DFT results

crystal  space group  case  functional  remark  result  experiment
PtNiSi  P3m1, no. 156  +2.4% [1-100] uniaxial strain  N12  doubtful: it relaxed to a cell whose proportions differ from the given one's by over 8%  electronic DOS in a window of about ±0.2 eV centered on the Fermi energy 0.451 states/eV per atom; strain energy Es 2.211 meV per atom; σ_uniaxial (tensile > 0) 2.187 GPa  -
In2Al2N3As  Pmm2, no. 25  -  DFT-PBEsol  -  electronic DOS in a window of about ±0.2 eV centered on the Fermi energy 0.116 states/eV per atom  -
Fr2ZnF5  P4/mmm, no. 123  +2% strain along the [110] axis, no transverse cell relaxation  r²SCAN+SOC  doubtful: the average over energy may be far from the value at the Fermi level itself, and can even change the other way  electronic DOS in a window of about ±0.2 eV centered on the Fermi energy 0.886 states/eV per atom  -
orthorhombic MoB  -  +1.2% equibiaxial strain in (100)  DFT-r2SCAN  -  electronic DOS in a window of about ±0.2 eV centered on the Fermi energy 0.433 states/eV per atom; average Fermi velocity 6.065 10⁵ m/s; strain energy Es 5.807 meV per atom; average in-plane stress (tensile positive) 7.364 GPa  -
TaB  Cmcm  -  rSCAN  -  electronic DOS in a window of about ±0.2 eV centered on the Fermi energy 0.203 states/eV per atom; average Fermi velocity 6.689 10⁵ m/s  -
MnNiSe2  P-4m2, no. 115  -  r²SCAN+rVV10  doubtful: it relaxed to a cell whose proportions differ from the given one's by over 8%  electronic DOS in a window of about ±0.2 eV centered on the Fermi energy 0.543 states/eV per atom; average Fermi velocity 3.160 10⁵ m/s; spin polarization P close to the Fermi level 100 %; G_Hill 10.22 GPa; VRH Young's modulus 26.95 GPa; C11 38.14 GPa  -
SrCoSi  P4/nmm, no. 129  -  DFT-r2SCAN  -  electronic DOS in a window of about ±0.2 eV centered on the Fermi energy 0.521 states/eV per atom; free-carrier plasma energy averaged over all directions 3.291 eV; in-plane Drude plasma frequency 3.166 eV; intraband plasma frequency ωp (E ∥ c) 3.526 eV; ρ0λ averaged over transport directions 20.90 10⁻¹⁶ Ω m²; in-plane ρλ product 21.78 10⁻¹⁶ Ω m²  -
CaCu4P2  R-3m, no. 166  -  DFT-HSE06  -  electronic DOS in a window of about ±0.2 eV centered on the Fermi energy 0.107 states/eV per atom; G_Hill 41.29 GPa; VRH Young's modulus 107.9 GPa; C11 189.5 GPa; C12 76.21 GPa; C13 43.30 GPa  -
HfFeNiSi2  I-4m2, no. 119  -  DFT (LDA)  -  electronic DOS in a window of about ±0.2 eV centered on the Fermi energy 0.597 states/eV per atom  -
Ag2PtPd  P4/mmm, no. 123  -  DFT-r2SCAN  -  electronic DOS in a window of about ±0.2 eV centered on the Fermi energy 0.463 states/eV per atom; average Fermi velocity 7.001 10⁵ m/s  -
Ag3Zn  I4/mmm, no. 139  -  LDA (VWN)  -  electronic DOS in a window of about ±0.2 eV centered on the Fermi energy 0.277 states/eV per atom; average Fermi velocity 13.19 10⁵ m/s  -
Sc4CuPd3  P4/mmm, no. 123  -  WC  doubtful  electronic DOS in a window of about ±0.2 eV centered on the Fermi energy 0.622 states/eV per atom  -
TiCoSi  P-62m, no. 189  +2.4% strain along the [11-20] axis, no transverse cell relaxation  DFT (LDA)  -  electronic DOS in a window of about ±0.2 eV centered on the Fermi energy 0.785 states/eV per atom; strain energy Es 7.608 meV per atom; σ_uniaxial (tensile > 0) 7.656 GPa  -
Hf5BN4  I4/m, no. 87  at 6 GPa  DFT-HSE06  -  electronic DOS in a window of about ±0.2 eV centered on the Fermi energy 0.208 states/eV per atom  -
Ni2AuIn  P4/mmm  -  LDA+SOC  -  electronic DOS in a window of about ±0.2 eV centered on the Fermi energy 0.334 states/eV per atom  -
Cu2GeS2Se  Imm2, no. 44  (001) in-plane biaxial strain of +1%, no out-of-plane cell relaxation  DFT-PBEsol  -  electronic DOS in a window of about ±0.2 eV centered on the Fermi energy 0.073 states/eV per atom; strain energy Es 2.052 meV per atom; average in-plane stress (tensile positive) 1.686 GPa  -
CaIn2SiGe  C2/m, no. 12  -  vdW-DF3-opt2  -  electronic DOS in a window of about ±0.2 eV centered on the Fermi energy 0.149 states/eV per atom  -
BaMoN2  P4/nmm, no. 129  -  vdW-DF-cx  -  electronic DOS in a window of about ±0.2 eV centered on the Fermi energy 0.937 states/eV per atom  -
ZnGeAs2  P-4m2, no. 115  -  r²SCAN+rVV10  -  electronic DOS in a window of about ±0.2 eV centered on the Fermi energy 0.033 states/eV per atom; total-energy difference E − E_I-42d 27.02 meV per atom  -
Zr2BiSb  R3m, no. 160  -0.75% [0001] uniaxial strain  AM05  -  electronic DOS in a window of about ±0.2 eV centered on the Fermi energy 0.313 states/eV per atom; average Fermi velocity 2.944 10⁵ m/s  -
AuAg  Fd-3m, no. 227  -  DFT (LDA)  doubtful  electronic DOS in a window of about ±0.2 eV centered on the Fermi energy 0.291 states/eV per atom  -
IrCoZnGa  F-43m  -  MS-PBEl  -  electronic DOS in a window of about ±0.2 eV centered on the Fermi energy 0.314 states/eV per atom; average Fermi velocity 7.047 10⁵ m/s  -
C49 ZrSi2  -  at 6 GPa  DFT-r2SCAN  -  electronic DOS in a window of about ±0.2 eV centered on the Fermi energy 0.202 states/eV per atom  -
L10 MnPd  P4/mmm  -  r²SCAN+SOC  not the ground state  electronic DOS in a window of about ±0.2 eV centered on the Fermi energy 0.332 states/eV per atom; largest single-site spin moment (m_max) 4.151 μ_B; largest absolute orbital contribution to an atom's magnetic moment 0.027 μ_B  MnPd (CuAuI type, P4/mmm): ordered moment = 4.4 μB (for Mn, 298 K, neutron diffraction)
Mo5Nb3  P4/mmm, no. 123  -  DFT-HSE06  -  electronic DOS in a window of about ±0.2 eV centered on the Fermi energy 0.403 states/eV per atom  -
ScPt2In  P6_3/mmc, no. 194  -  TM  -  electronic DOS in a window of about ±0.2 eV centered on the Fermi energy 0.596 states/eV per atom  -
La2PdCuGe2  P-6m2, no. 187  -  optB88-vdW  -  electronic DOS in a window of about ±0.2 eV centered on the Fermi energy 0.567 states/eV per atom  -
MgPd2Zn3  P6/mmm  -  OFR2  -  electronic DOS in a window of about ±0.2 eV centered on the Fermi energy 0.317 states/eV per atom  -
HfCoP  P-62m  -  WC  -  electronic DOS in a window of about ±0.2 eV centered on the Fermi energy 0.588 states/eV per atom  -
MnRuPdAl  F-43m, no. 216  -  DFT-HSE06  not the ground state  electronic DOS in a window of about ±0.2 eV centered on the Fermi energy 0.388 states/eV per atom; spin polarization P close to the Fermi level 35.89 %; G_Hill 90.29 GPa; VRH Young's modulus 230.6 GPa; C11 270.8 GPa; C12 123.4 GPa  -
Ti3Ni  P4/mmm, no. 123  -  LDA+SOC  -  electronic DOS in a window of about ±0.2 eV centered on the Fermi energy 1.061 states/eV per atom; average Fermi velocity 2.413 10⁵ m/s  -
β-ZrSi  Cmcm, no. 63  +3% equibiaxial strain in (010)  LAK  -  electronic DOS in a window of about ±0.2 eV centered on the Fermi energy 0.315 states/eV per atom  -